compound	method	remark	energy per atom referenced to the P43212 structure [meV/atom]
fluorite-type SiO$_{2}$	PBE+D3	doubtful: it includes the strain energy of another functional's geometry	1052